[LC-ωPBE-D3(BJ)/SMD//B3LYP-D4] wet-etch step in which aqueous OH⁻ breaks the Si-O bond of the SiO2 cluster model Si(OSiH3)F2-OSiH3, 1 additional explicit water molecule(s), etchant 1 mol/L, associative pathway (remark: this method missed its lab check; in ωB97M-V/SMD it lies below a neighboring minimum, so is no barrier from that side; with so few waters the separated reactants lie too high, so the etchant seems too reactive): ΔG_TS1 referenced to the separate reactants (Si–O bond making and H transfer, T = 25 °C) = 27.3 kJ mol⁻¹
[r²SCAN] amorphous oxide of Ga and Zn in the atomic ratio 1:1, Ga atom (bonded to 4 O; 2.52 Å from the defect) at an O vacancy holding two H (charge +2; as one H on metal and a hydroxyl; the missing O was bonded to 2 Ga and 1 Zn; nearest metals Ga at 1.9 Å, Ga at 1.9 Å, Ga at 3.5 Å, Zn at 3.8 Å and Ga at 3.8 Å) (remark: such values missed their lab check; a learned potential made the glass; includes a lasting rearrangement of the glass; the sign means little, as η is near 1): ⁷¹Ga NMR quadrupolar coupling parameter C_Q = -24.9 MHz, η_Q = 0.99
[optB88-vdW//rev-vdW-DF2] reaction AlH(CH3)2* → AlH(CH3)* + CH3* on Al/Ni-terminated NiAl(110) precovered with 2.4 dmap per nm², 1.64 nm² cell, dmap: 1-dimethylamino-2-propoxide (remark: the same calculation in rev-vdW-DF2 missed its lab check on clean surfaces' barriers; the layer has a lower arrangement that the search missed; it binds differently on the clean surface; the clean surface's cell may differ in width): difference in gas-referenced transition-state energy between the covered and clean surfaces (covered − clean) = 0.34 eV
[HSE06 on r2SCAN geometries] amorphous In-Ga-Zn oxide (In:Ga:Zn = 3:1:1), O atom (bonded to 2 In and 1 Ga; 3.11 Å from the defect) at an O vacancy with one H 3.6 Å away (charge -1; as H on metal; the missing O was bonded to 3 In; the metals nearest to the vacant site are Ga at 1.7 Å, In at 1.7 Å, In at 2.3 Å, In at 3.1 Å and In at 3.1 Å) (remark: such values missed their lab check; a learned potential made the glass; it may ionize in a larger cell; metals trap two of the electrons, and in HSE06 such forms are almost never as stable as charge +1): ¹⁷O quadrupolar coupling constant C_Q = 5.31 MHz